First-principles data

Within r2SCAN, Ge-site Ga (GaGe) (site 12 of 13) in Ge$_{13}$Sn in P1 (1 of 26 replaced) is found to have a lattice parameter a of 4.050 Å, a unit-cell edge length b of 9.095 Å, a c lattice constant of 9.950 Å, a mean dopant–neighbour distance over the 4 closest atoms of 2.444 Å and a volume change per atom of -0.022 %.
The (100) surface of FrCdP in P4/nmm (9.0 Å film) was studied in HSE06, where its theoretical band gap E$_{g}$ equals 0.79 eV.
Within HSE06, the (010) surface of BeZn2S3 in Imm2 (11.0 Å film) is found to have a surface energy of 0.51 J m-2.
The (010) face of GeNi$_{2}$SiTi$_{2}$ in Pmc2$_{1}$ (film thickness 7.0 Å) was studied in HSE06, where its work function φ equals 3.99 eV.
Within PBEsol, the (0001) face of Al$_{3}$Ti$_{4}$ in P6$_{3}$/m (film thickness 4.5 Å) is found to have a DOS near E$_{F}$ (about ±0.2 eV) of 1.637 states/eV per atom.
Within DSH, O-site F (FO) (next to 3 Bi) in Bi$_{4}$MgO$_{8}$ in P$\bar{1}$ (1 of 16 replaced) is found to have a theoretical E$_{gap}$ (HOMO-LUMO) of 1.404 eV, a total magnetic moment per cell of 1 Bohr magnetons and a largest local spin magnetic moment μ$_{spin}$ of 0.257 Bohr magnetons.
ordered GaAs$_{0.6}$Sb$_{0.4}$ in I$\bar{4}$m2 was studied in r2SCAN, where its E$_{f}$ equals -0.33 eV per atom.
Within HSE06, a neutral Ta-on-Ir antisite (next to 6 Co, 2 Ir, 2 Ta and 2 Ti) in TiTaIr2Co4 in Pmm2 (32-atom cell, from the pure elements) (remark: doubtful: it includes the strain energy of another functional's geometry) is found to have an E$_{form}$ of 1.21 eV.
Within r2SCAN, CuMn$_{2}$Sn$_{2}$ in Pmma is found to have a DOS near E$_{F}$ (about ±0.4 eV) of 0.523 states/eV per atom, a near-E$_{F}$ spin polarization of -31.70 % and a largest local spin magnetic moment μ$_{spin}$ of 3.592 Bohr magnetons.
Within HSE06, Ca$_{5}$O$_{14}$SrV$_{4}$ in Amm2 (remark: doubtful: it includes the strain energy of another functional's geometry) is found to have an excess enthalpy over a mechanical mixture of I4/mmm Sr$_{3}$V$_{2}$O$_{7}$ and I4/mmm Ca$_{3}$V$_{2}$O$_{7}$ of 7.528 meV/atom.
Within PBEsol, the (001) face of GeTe$_{2}$ in C2/c (film thickness 14.4 Å) is found to have an ionisation energy of 5.17 eV.
Ir-site Au (AuIr) in Al$_{3}$CuHf$_{3}$Ir$_{2}$ in P31m (1 of 6 replaced) was studied in SCAN (remark: doubtful: it includes the strain energy of another functional's geometry), where its substitution energy equals 0.63 eV.